First-principles data

europium iridium silicide EuIr2Si2 (No. 139), (100)-oriented surface, 8.1 Å slab | HSE06 (remark: doubtful: it includes the strain energy of another functional's geometry) | surface formation energy 1.90 J m-2
Mn4RhCo3 intermetallic (No. 139), (100)-oriented surface, 10.1 Å slab | HSE06 (remark: doubtful: it includes the strain energy of another functional's geometry) | surface formation energy 1.24 J m-2
lutetium aluminum silicide LuAlSi (No. 63), (100)-oriented surface, 7.9 Å slab | PBEsol | surface formation energy 1.50 J m-2
Au2Ag8In intermetallic (No. 12), (100)-oriented surface, 14.2 Å slab | AM05 (remark: doubtful: it includes the strain energy of another functional's geometry) | surface formation energy 1.34 J m-2
yttrium scandium indium nitride Y3Sc2InN6 (No. 65), (010)-oriented surface, 21.3 Å slab | SevenNet-0 (machine-learned potential) | surface formation energy 1.00 J m-2
ordered Rb0.5Li0.5Cl(100) surface (No. 63), 8.2 Å slab | HSEsol (remark: doubtful: it includes the strain energy of another functional's geometry) | surface formation energy 0.21 J m-2
Y3Ge2Si2 (C2/m), (001) surface, 6.7 Å film | HSEsol (remark: doubtful: it includes the strain energy of another functional's geometry) | surface formation energy 1.15 J m-2
AuCu2Zn intermetallic (No. 119), (100)-oriented surface, 9.4 Å slab | optB88-vdW (remark: doubtful: it includes the strain energy of another functional's geometry) | surface formation energy 1.35 J m-2